Simulation summary

According to HSE, a C atom occupying a Zr lattice site in HfZrO4 (HZO) in No. 65 has a shortest C–O separation, defect charge +4 of 1.29 Å, an off-center distance of the C dopant, charge state +4 of 1.21 Å, a shortest C–O separation, defect charge 0 of 1.29 Å, an off-center distance of the C dopant, charge state 0 of 1.22 Å, a shortest C–O separation, defect charge -2 of 1.18 Å and an off-center distance of the C dopant, charge state -2 of 0.70 Å. At the HSE level, a C atom occupying a Li lattice site in ferroelectric LN in No. 161 (remark: this charge state isn't settled) shows a shortest C–O separation, defect charge +3 of 1.29 Å, an off-center distance of the C dopant, charge state +3 of 0.68 Å, a shortest C–O separation, defect charge +1 of 1.40 Å and an off-center distance of the C dopant, charge state +1 of 2.00 Å.